* silicon dioxide [I4̄2d], element: O: r2SCAN, harmonic root-mean-square displacement of O along one axis at 298 K by r2SCAN 0.113 Å